Computed values

harmonic transition-state theory on RPBE//rev-vdW-DF2 predicts that the step MoI4* + Zn* → MoI3* + ZnI* on Mo(110) with a preadsorbed Zn coverage of 14.3 nm⁻² (slab area 1.12 × 10⁻¹⁴ cm² per cell) (remark: the path's real top is probably higher; only an estimate, as no saddle converged; may be too fast, as any rise to the separated fragments isn't counted) has a log10(k_f/s⁻¹) at 200 °C, per site at unit coverages of 13.0, a log10(k_f/s⁻¹) at 300 °C, per site at unit coverages of 12.9 and a log10(k_f/s⁻¹) at 400 °C, per site at unit coverages of 12.9.
harmonic transition-state theory on r²SCAN+rVV10//rev-vdW-DF2 predicts that cod(ads) + O(ads) → cyclo[CCH2CH2CHCHCH2CH2CH](ads) + OH(ads) on Rh(100) (cod: 1,5-cyclooctadiene) (remark: the same calculation in rev-vdW-DF2 missed its lab check on barriers) has a log10(k_f/s⁻¹) at 200 °C, per site at unit coverages of 3.5, a log10(k_f/s⁻¹) at 300 °C, per site at unit coverages of 5.1, a log10(k_f/s⁻¹) at 400 °C, per site at unit coverages of 6.2 and a log10 of the reverse rate constant in s⁻¹ at 300 °C, per site at unit coverages of 1.1.